Simulation summary

Al3InBP5 (space group Cm); GFN1-xTB (tight binding) (remark: doubtful: the cell and its end members may not have kept one structure); E$_{mix}$ (ref. In$_4$BP$_5$ and Al$_4$BP$_5$, both Cm): -109.8 meV atom⁻¹